Calculated properties

Within PBEsol on HSE06 geometries, a complex of substitutional Ge on the Zr site and substitutional Ge on the Zr site in monoclinic zirconium(IV) oxide (charge +1, spin 1/2, about Ci symmetry, nucleus: Zr with 7 O at 2.05 to 2.30 Å, 4.52 Å from the atom with the most spin, mean of 2 alike) (remark: the isotropic part is numerically unsure by about 3 MHz; the isotropic part lacks core polarization) is found to have an isotropic hyperfine parameter a for zirconium-91 of -0.89 MHz.